DFT results

Within GW (G₀W₀@PBE), Sc2SeTe2 [R3m] is found to have a calculated electronic band gap of 1.33 eV. La2RuSbO6 [Fm-3m] was studied in SevenNet-0 (machine-learned potential), where its lowest Γ-point phonon frequency excluding acoustic modes (imaginary reported as negative) equals -275.3 cm-1. hexagonal lanthana [P-3m1] (-4.5% biaxial strain parallel to (11-20), zero out-of-plane strain) was studied in DFT (PBE), where its mean high-frequency relative permittivity equals 4.984 and its long-wavelength refractive index n∞ averaged over polarisation directions equals 2.232. In the lab, unstrained La2O3 (P-3m1) shows an electronic permittivity of 4 (from refractive index squared) and a refractive index of 2.03 (at 589 nm, only one index listed). Within revTPSS, InB5N6 [P-62m] (remark: doubtful) is found to have an orientationally averaged effective hole mass (harmonic average) of 0.734 m_0. BAl3N4 [P-43m] was studied in DFT (PBE), where its low-frequency dielectric constant equals 10.0. Within DFT (PBEsol), Co3PdB2 [Fmm2] (under uniaxial strain of +3% in the [001] direction, other dimensions fixed) is found to have a mean distance to the closest neighbouring atom of 2.164 Å, a shortest Co nearest-neighbour distance of 2.152 Å and a longest center-to-vertex distance in the Co coordination polyhedron of 2.777 Å. Within DFT (PBEsol), Ba2TaSnO6 [P4/mmm] ((001) in-plane biaxial strain of +2.4%) is found to have a unit-cell edge length a of 4.248 Å, a c lattice constant of 8.311 Å, a ρ of 7.422 g cm⁻³, a mean distance to the closest neighbouring atom of 2.232 Å, a shortest Ta nearest-neighbour distance of 1.937 Å and a longest center-to-vertex distance in the Ta coordination polyhedron of 2.124 Å. Cu2InGaO4 [Imm2] was studied in SCAN, where its calculated electronic band gap equals 0.79 eV. TiFe2Co2Ni7 [P-4m2] was studied in MACE-MPA-0 (machine-learned potential), where its polycrystalline shear modulus in the Voigt-Reuss-Hill approximation equals 101.0 GPa, its Hill-averaged Young's modulus equals 259.4 GPa, its elastic modulus C11 equals 289.4 GPa, its elastic modulus C12 equals 145.2 GPa, its elastic modulus C13 equals 161.9 GPa and its elastic modulus C33 equals 294.0 GPa. Within DFT (PBEsol), a sheet of SnGeS2 (at the lattice parameters of SnGeSe2) (remark: doubtful) is found to have an EA of 3.31 eV. KO3Br [R3m] was studied in DFT (PBE) (remark: without LO-TO splitting), where its highest phonon wavenumber at q = 0 (without LO–TO splitting) equals 759 cm-1. 2H-silicon carbide [P63mc] (+1.5% biaxial strain parallel to (0001), zero out-of-plane strain) was studied in EDIP (force field), where its E(ε) − E(0) equals 8.160 meV atom⁻¹ and its average in-plane stress (tensile positive) equals 8.251 GPa.